First-principles data

compound & symmetry & system & method & remark & result \\
\hline
Ga interstitial near the amorphous Al₂O₃/amorphous InGa₃Zn₂O₈ interface & - & 6.8 Å into the amorphous InGa3Zn2O8 from interface 1, bonded to 4 O at charge +3, bonded to 1 In + 3 O at charge +1 & DFT-HSE06 & one site in one model & M_tot (spin) for charge state +2 1 μ_B; shortest interatomic distance from the Ga atom to a bonded neighbour, O, charge state +2 1.784 Å; q_IAO(Ga), charge state +2 0.83 e; Hirshfeld spin on the main spin-bearing atom, Ga, q = +2 0.25 μ_B \\
pristine InP(110) & - & reaction Si2H6(g) → SiH3* + SiH3* (dissociative adsorption; SiH3 goes to the In atom and SiH3 to the P atom) at two top atoms that face each other across a trough (bare In and bare P), lateral cell size 1.47 nm² & r2SCAN+rVV10 & - & outward dipole moment of the cell at the transition state relative to the unreacted surface -0.03 e Å; transition-state Hirshfeld charge of the reacting indium atom 0.25 e; transition-state Hirshfeld charge of the reacting phosphorus atom -0.21 e; Δμ⊥ of the cell (outward), products adsorbed relative to the surface before the step -0.07 e Å \\
interstitial fluorine in amorphous indium gallium zinc oxide (In:Ga:Zn = 2:2:1) & - & site where it relaxes to a fluoride ion in the -1 charge state, d(F–In) = 2.19, 2.23, 2.46 Å, EF = EC, μ_F = ½E(F₂) & DD-PBE0 & a learned potential made the glass; not checked against measurements; one site in one model & charged-state formation energy (q = -1) -3.63 eV \\
amorphous In-Ga-Zn oxide (In:Ga:Zn = 1:3:6) & - & Zn atom (bonded to 3 O; to 4 O without the defect; 2.76 Å from the defect) at an O vacancy (charge +2; the missing O was bonded to 4 Zn; nearest metals Zn at 2.1 Å, Zn at 2.6 Å, Zn at 2.8 Å, Zn at 2.9 Å and Ga at 3.5 Å) & DFT-r2SCAN & not checked against measurements; a learned potential made the glass; without the cell's charged background, about 0.2 eV higher per unit of positive charge; with the core hole its sign may differ & initial-state Zn 1s core-level shift (CLS) from the mean Zn binding energy in the defect-free film 0.97 eV; Zn 1s binding energy shift in the initial-state approximation, relative to the same atom without the defect 0.92 eV \\
α-cristobalite SiO₂(101) surface with 4.9 single silanol groups per nm² & - & band of the rock of CH3 bonded to Si (mixed with the antisymmetric Si-C stretch of CH3 bonded to Si; the 3rd highest in wavenumber of 3 such; one mode per cell) at the reacting site after the step O-H* + SiMe3(OMe) → O-SiMe2(OMe)* + CH4, A_cell = 1.6 nm² & r2SCAN+rVV10 & the product may have lower forms; less sure, as it couples to atoms that were held & share of the assigned vibration in the band 55 % \\
the aqueous conversion of [Co(C7H3NO4)(H2O)3] (distorted octahedral, quartet, ligand bound by 2 carboxyl O and 1 ring N) to [Co(C7H3NO4)(H2O)4] (octahedral, quartet, ligand bound by 1 carboxyl O and 1 ring N) & - & balanced by liquid water; ligand, in any protonation state: dipicolinate & ωB97M-V/SMD//B3LYP-D4 with no outer waters & not checked against measurements & standard Gibbs energy change (ΔG°, 25 °C) 16.5 kJ mol⁻¹ \\
β-Ga₂O₃ & #12 & Li_Ga-C_O associate, charge +2, on the O site with 3 Ga at 1.84 to 1.94 Å, the O site with 4 Ga at 1.87 to 2.07 Å and the Ga site with 6 O at 1.94 to 2.08 Å, atom: Li with 4 O at 1.81 to 2.25 Å and 1 C at 2.39 Å, part of the defect & DFT-r2SCAN & - & ground-state Bader charge of Li 0.85 e \\
unbroken Si-O bond near the HfO₂/SiO₂/Si₀.₇₅Ge₀.₂₅(001) interface (Si₀.₇₅Ge₀.₂₅ strained to Si) & - & 1.7 Å into the amorphous SiO2 from interface 1, the upper (001) face of Si0.75Ge0.25 against SiO2, total charge 0, reaction: among the atoms of Si-O + H2O, a step that breaks Hf-O and O-H and forms O-H and Si-O & r2SCAN+rVV10 & one path at one site in one model; an end point may not be fully relaxed; not checked against measurements & EIS − E(site⁰) − E(H₂O, gas) -1.84 eV; relative energy of the final state (zero: separated neutral site and H₂O gas molecule) 0.53 eV \\
fluorinated m-ZrO₂(1̄11) with 18.0 F/nm² & - & reaction Zr* + 4 F* + 4 CF3COOH(g) → Zr vacancy + Zr(CF3COO)4(g) + 4 HF(g) at a top Zr atom (originally bonded to 6 F; already out on the surface, 6.4 Å from its lattice site), rebuilt surface, 1.33 nm² simulation cell & RPBE//r2SCAN+rVV10 & r2SCAN+rVV10 missed its lab check on which materials etch; the surface has many rebuilt forms, and lower ones may exist; the surface is metastable, as it has a lower form & overall reaction energy per atom removed 2.75 eV \\
zinc at a Σ3 (112)[11̄0] symmetrical tilt grain boundary in face-centered cubic rhodium & - & substituted for Rh, areal solute concentration 5.65 atoms/nm² & r2SCAN + Landauer transport & this method missed its lab check on pure metals' clean boundaries; may not be converged & RA_doped − RA_clean 0.172 fΩ m²; specific resistance (resistance × area) 0.539 fΩ m²; R̄ 55.5 %; G/A (Landauer) 1.029 ×10¹⁵ S/m² \\
SiC & #186 & P dopant on the Si sublattice at the C core of the 90° Shockley partial on the basal plane, 4H polytype, Burgers vector 1/3⟨1-100⟩, line along ⟨11-20⟩, glide plane (0001), core structure: glide set, with the single-period reconstruction, one defect per 12.3 Å of line & DFT-r2SCAN & this method missed its lab check in Si; the clean core has a lower form, which was corrected for & segregation energy to the dislocation with EF at VBM + 0.51 eV, sign chosen so that positive means attraction 0.30 eV; segregation energy to the dislocation with EF at VBM + 2.07 eV, sign chosen so that positive means attraction 0.70 eV \\
Si₀.₅Ge₀.₅(100)-(2×1) with the dangling bond of every dimer atom saturated by one H & - & S atom (bonded to Si and Ge of the surface) of adsorbed atomic S, surface coverage 0.82 nm⁻² & HSE06 ΔSCF on r2SCAN+rVV10 geometries & not checked against measurements; one random arrangement of the alloy; a bond of the surface opens & S 2p3/2 core-level shift with respect to S bound to 2 H atoms in gaseous H₂S -3.92 eV \\